{"compound": "monoclinic (P21/c) Hf0.5Zr0.5O2 with Ba on 3.12% of the cation sites and W on 3.12% of the cation sites", "system": "stress-free, one quasi-random Hf15Zr15BaWO64 cell", "method": "r2SCAN+rVV10", "mass per unit volume [g/cc]": 8.023, "effective IR-active phonon frequency [cm-1]": 332}
{"compound": "wurtzite-type AlN with indium substituted on 16.7% and lanthanum on 16.7% of the cation sites", "system": "stress-free, one quasi-random Al32In8La8N48 cell", "method": "r2SCAN+rVV10", "mass per unit volume [g/cc]": 4.898, "effective frequency of polar phonons polarised perpendicular to c [cm-1]": 485, "effective polar-mode frequency along the c-axis [cm-1]": 451}